Calculated properties

Task: estimate the r2SCAN+U result for Ni2FeGeO6 (P1).
Answer: total magnetic moment per atom 0.00 Bohr magnetons per atom

Q: What does r2SCAN+rVV10 give for C14H14MnN10 (P21/c)?
A: The mean atomic volume is 10.0 A^3/atom.